{"compound": "Mg hopping along O-Sn(for Si⁴⁺)-O at a Si(110)/SiO2 interface, model B (around 23: Si-O-Si 139° and 128°)", "method": "hybrid DFT (HSE06)", "defect formation energy relative to the atom in c-Si [eV]": -5.08, "ΔE of the hop [eV]": 2.13, "hopping barrier [eV]": 2.58}
{"compound": "Ru (10-12) GB with interstitial C (site 1) and a host vacancy (loose site)", "method": "DFT (r2SCAN)", "excess free volume [Å]": 1.22, "resistance-area product [fΩ m²]": 0.965}
{"compound": "Ga dopant occupying Si site 1 in layer 3 of an amorphous Ti0.50(Si,Ge)0.50 contact to Si0.5Ge0.5 (2 Ge and 2 Si nearest neighbors, sample 3)", "method": "DFT (r2SCAN)", "change in volume relative to the undoped structure [Å3]": -4.83, "energy retained once the dopant has been removed [eV]": 0.0012, "magnitude of the residual volume change ΔV_res after dopant removal [Å3]": 0.19}
{"compound": "H hopping along Si⁰-Si²⁺-O at a thick Si(001)/SiO2 interface, model G (entry 29: Si-Si 2.33 Å, Si-O-Si 138°)", "method": "hybrid DFT (HSE06)", "defect formation energy relative to the atom in c-Si [eV]": -0.01}